Simulation summary

TiTaAl2 (space group Pmmm) by DFT-PBEsol -> unit-cell parameter a 2.814 Å, b lattice parameter 4.065 Å, lattice parameter c 5.610 Å, ρ_calc 7.318 g/cm^3, ⟨dNN⟩ 2.795 Å
Zr2AlC MAX phase (space group P63/mmc) by SCAN -> density of states N(E) averaged over approximately EF ± 0.2 eV 0.302 states/eV per atom